{"formula": "Au1 Ba1 F1 S1", "sg": "Cmme", "xc": "r2SCAN meta-GGA", "magnitude of e²qQ/h at the Au site [MHz]": 566, "maximum gold nuclear quadrupole resonance (NQR) frequency [MHz]": 303}
{"formula": "MnNi2", "sg": "Cmcm", "xc": "r2SCAN+SOC", "magnetic anisotropy energy density [MJ/m³]": 0.34, "magnetocrystalline energy [meV per magnetic atom]": 0.024, "μ₀H_K [T]": 0.51, "magnetic hardness parameter κ": 0.39, "theoretical (BH)_max [kJ/m³]": 472}
{"formula": "KAuPuSe3", "sg": "Cmcm", "xc": "r2SCAN+rVV10", "Au-site Vzz [×10²¹ V/m²]": -12.5, "EFG asymmetry parameter η at the Au site": 0.27}
{"formula": "tetragonal TaAs (001) on a tetragonal TmOI (001) substrate", "xc": "r2SCAN+rVV10", "remark": "this method failed a lab check: work of separation", "work of separation [J m-2]": 0.31}
{"formula": "Au1 Cu2 Pt3", "sg": "P-3m1", "xc": "r2SCAN meta-GGA", "Au-site Vzz [×10²¹ V/m²]": 2.52, "EFG asymmetry parameter η at the Au site": 0.00}
{"formula": "O4 Sn1 Ti1", "sg": "I41md", "case": "V_Ti^{×} defect, Ti-rich growth conditions", "xc": "r2SCAN meta-GGA", "energy of formation [eV]": 14.98}
{"formula": "Cr1 F12 Rb6", "sg": "P-1", "xc": "r2SCAN meta-GGA", "site-resolved magnetic moment (Cr) [Bohr magnetons]": 1.60}
{"formula": "C4H8Li2O8", "sg": "P-1", "case": "p-type carriers", "xc": "r2SCAN+SOC", "peak relaxation-time-normalized power factor at 900 K [×10¹⁰ W/(m K² s)]": 18}
{"formula": "LiLa2TcO6", "sg": "P21/c", "xc": "r2SCAN shifted to the HSE06 gap", "coefficient of direct absorption for 589 nm light [per μm]": 10}
{"formula": "Ca2RhPtZn", "sg": "Imm2", "xc": "r2SCAN meta-GGA", "Pt-site Vzz [×10²¹ V/m²]": -37.1, "EFG asymmetry parameter η at the Pt site": 0.63}
{"formula": "ZnS (zinc sulfide)", "sg": "P3m1", "case": "p-type carriers", "xc": "r2SCAN+SOC", "thermopower at 300 K for a doping level of 1e+18 cm⁻³ [uV/K]": 557, "thermopower at 300 K for a doping level of 1e+19 cm⁻³ [uV/K]": 362}
{"formula": "V2(SO4)3 (vanadium(III) sulfate)", "sg": "C2/c", "case": "temperature: 300 K", "xc": "r2SCAN+U", "lattice thermal conductivity along the a axis within a single 100 nm grain [W/(m K)]": 1.9, "b-axis lattice thermal conductivity of a single 100 nm grain [W/(m K)]": 1.6, "intragranular κ_lat along the c axis (grain size 100 nm) [W/(m K)]": 2.3}
{"formula": "half-Heusler ZrCoSb", "xc": "revTPSS", "formation enthalpy [eV/atom]": -0.78}
{"formula": "Ba2 Ca1 P2", "sg": "P21/c", "case": "p-type carriers", "xc": "r2SCAN+SOC", "peak relaxation-time-normalized power factor at 300 K [×10¹⁰ W/(m K² s)]": 9.1, "peak relaxation-time-normalized power factor at 600 K [×10¹⁰ W/(m K² s)]": 11, "peak relaxation-time-normalized power factor at 900 K [×10¹⁰ W/(m K² s)]": 12}
{"formula": "V2O3(SeO4)2", "sg": "C2/c", "case": "holes", "xc": "r2SCAN+SOC", "peak relaxation-time-normalized power factor at 900 K [×10¹⁰ W/(m K² s)]": 16}
{"formula": "Mn0.75Fe0.25SiO3", "sg": "P21/c", "case": "disordered solid solution", "xc": "r2SCAN+U", "enthalpy of mixing [meV atom⁻¹]": 1.2, "symmetric Margules parameter W [eV per shared site]": 0.032, "net spin magnetization [μB/atom]": 0.00}